- β-Si3N4 (P63/m), interstitial Na, charge +1: DFT-HSE06 (remark: rough, as an atom is too loosely held to be harmonic) harmonic sodium–nitrogen stretch constant for the 6 closest nitrogen atoms 0.5 eV/Å²